| Crystal | Symmetry | System | Functional | Remark | Result |
|---|---|---|---|---|---|
| amorphous InGaZnO4 generated with a cooling rate of 270 K/ps | - | Zn atom (with a share of the trapped electrons; neighbours O at 1.91, 1.94 and 1.94 Å; nearest metal Zn at 2.42 Å; 3.64 Å from the defect) at interstitial H (charge -1; as a hydroxyl; nearest metals In at 2.7 Å, In at 2.8 Å, Ga at 3.2 Å, In at 3.5 Å and Zn at 3.5 Å) | r²SCAN ΔSCF | not checked against measurements; a learned potential made the glass; it may ionize in a larger cell; metals trap two of the electrons, and in HSE06 such forms are almost never as stable as charge +1; without the cell's charged background, about 0.2 eV higher per unit of positive charge | EB(Zn 2p) − ⟨EB(Zn 2p, defect-free film)⟩ -0.59 eV |
| hydroxylated monoclinic ZrO2(-111), with 4.5 bridging OH per nm² | - | surface Zr atom (bonded to 6 O, and to O of the adsorbate; 1.6 Å below the adsorbate-free surface's top heavy atom) beside reacted BuPO3H2 (split into C4H10O3P (on Zr) and H (on O)), coverage 0.75 per nm² | r²SCAN ΔSCF on r²SCAN+rVV10 geometries | its lab check passed, but had no case like this; other products may be lower; less sure for a transition metal in a compound | Zr 3d5/2 BE shift from the substrate signal -0.23 eV; Zr 3d5/2 BE shift from the substrate line (initial-state part only) -0.33 eV; final-state term of ΔEB(Zr 3d5/2) relative to the substrate peak 0.10 eV |
| gas-phase dissociation ZnH(OtBu) → Zn(OtBu) + H | - | - | PBE0-D3(BJ)//ωB97X-D3(BJ) | not checked against measurements | BDE at 0 K 3.30 eV |
| gas-phase dissociation ScH(NHMe)2⁺ (rearranged) → ScH(NHMe)⁺ + NHMe | - | - | ωB97M-V//ωB97X-D3(BJ) | not checked against measurements | E_diss at 0 K 3.45 eV |
| IrCl/Ir(111) | - | - | optB88-vdW//rev-vdW-DF2 | the same calculation in rev-vdW-DF2 missed its lab check | energy of formation from Ir(s), HCl(g) and H2(g) -0.10 eV |
| dissociation of adsorbed MoO2Br into MoOBr* and O* on Si-terminated Mo3Si(110) | - | - | r²SCAN+rVV10//rev-vdW-DF2 | the same calculation in rev-vdW-DF2 missed its lab check | activation barrier relative to the adsorbed reactant 0.81 eV |
| methylated amorphous SiO2 as a model for SiOCH, with 2.8 Si–CH3 nm⁻² and 1.4 OH nm⁻² | - | (ethylcyclopentadienyl)(pyrrolyl)ruthenium adsorbed on a full inhibitor layer of (dimethylamino)trimethylsilane (bound by SiMe3(NMe2) + H* → SiC3H9* + C2H7N; 0.7 per nm²), A = 1.45 nm², P = 10 Pa | transition-state theory on HSE06-D3(BJ)//r²SCAN+rVV10 | not checked against measurements; one patch of a glass that a learned potential made; the slab may have a lower form; with estimated vibrations | log10 of the equilibrium fractional coverage of the molecular (non-dissociated) precursor state at 250 °C, ignoring its reactions -7.7 |
| dissociation of adsorbed AlBr2Cl into AlBrCl* and Br* on Al-terminated Al3Ta(110) | - | - | optB88-vdW//rev-vdW-DF2 | this method puts whole depositions too far uphill | surface reaction energy ΔE, each adsorbate in its own cell 0.38 eV |
| amorphous In-Ga-Zn oxide (In:Ga:Zn = 4:1:1) | - | O atom (bonded to 4 In; 3.18 Å from the defect) at an O vacancy holding two H (charge +2; as one H on metal and a hydroxyl; the missing O was bonded to 4 In; nearest metals In at 2.1 Å, In at 2.2 Å, In at 2.3 Å, In at 2.7 Å and In at 3.6 Å) | LAK on r²SCAN geometries | such values missed their lab check; a learned potential made the glass; includes a lasting rearrangement of the glass | NQCC C_Q for ¹⁷O -2.25 MHz |
| a-Al2O3 with a surface OH coverage of 7.2 per nm² | - | reaction O-H* + MoO2Cl2 → O-MoO2Cl* + HCl at a full inhibitor layer of dichlorodimethylsilane (bound by SiMe2Cl2 + H* → SiC2H6Cl* + HCl; 3.6 per nm²), A = 1.11 nm², P = 10 Pa | transition-state theory on optB88-vdW//r²SCAN+rVV10 | not checked against measurements; one patch of a glass that a learned potential made; the slab has a lower form; with estimated vibrations | decadic logarithm of the rate coefficient in s⁻¹ for reaction out of the adsorbed state at 400 °C -6.9 |
| Al | No. 225 | decohesion at a (111) layer of interstitial oxygen atoms, O at the cleaved surface after relaxation, O areal density 3.63 nm⁻², i.e. 1 per 4 in-plane primitive cells, uncharged cell, interlayer spacing 2.30 Å at the cut | r²SCAN | - | work function φ (of the face with O) 4.00 eV |
| Si–N bond-breaking reaction of Si(NH2)2(OH)-NHSiH3 (a cluster representing silicon nitride) with HF and H3PO4 in water | - | associative route in 1 M pre-associated etchant with 3 extra explicit solvent waters | LC-ωPBE-D3(BJ)/SMD//B3LYP-D4 | this method missed its lab check; the vibrations don't confirm a saddle | Gibbs free energy of the first transition state (Si-F bond formation) relative to the separated reactants at 25 °C 10.8 kJ mol⁻¹ |
| gaseous InCl(NEtMe) | - | name: chloro(ethylmethylamido)indium | ωB97X-D3(BJ) | - | zero-point vibrational energy (ZPVE) 2.963 eV |
| dissociative electron attachment to gas-phase MoBr4 yielding MoBr3⁻ + Br | - | - | r²SCAN-D4//ωB97X-D3(BJ) | not checked against measurements | thermochemical onset at 0 K 0.59 eV |
| amorphous Si3N4 with surface densities of 4.3 NH2 and 4.3 NH per nm² | - | reaction RuCpEt(CO)2 → RuC9H10O2* (in which the surface's Si-N bond parts; RuCpEt(CO)2 = dicarbonyl(cyclopentadienyl)(ethyl)ruthenium), A = 1.16 nm², P = 10 Pa | transition-state theory on r²SCAN+rVV10 | this method missed its lab check on sticking probabilities; its edge-sharing tetrahedra may be unusually reactive; one patch of a glass that a learned potential made; the slab has a lower form | Arrhenius activation energy Ea with the adsorbed state as initial state, T = 250 °C 1.15 eV; lg(A/s⁻¹) for the forward reaction of the adsorbed reactant, T = 250 °C 11.1; decadic logarithm of the rate coefficient in s⁻¹ for reaction out of the adsorbed state at 250 °C 0.0; log10(k_rev/s⁻¹) at 250 °C 0.9; log10 of forward reaction events per site per second at 250 °C, disregarding the reverse reaction -6.7 |
| polar Pca2₁ phase of HfO2 with 6.25 cat.% Al and F on 3.12% of anion sites | - | zero external stress, random alloy modelled by one Hf30Al2O62F2 SQS | r²SCAN+rVV10 | - | effective coordination number (ECN) of F 2.3; mean bond length of fluorine atoms 2.137 Å |